NbZrSiGe (Pmm2, no. 25); PBEsol; density of states within about 0.2 eV of the Fermi level 0.483 states/eV per atom
Ni₆FeMn (P4/mmm, no. 123); PBEsol; density of states within about 0.2 eV of the Fermi level 0.781 states/eV per atom; spin polarisation near the Fermi level -30.53 %; largest spin moment on one atom 3.232 μB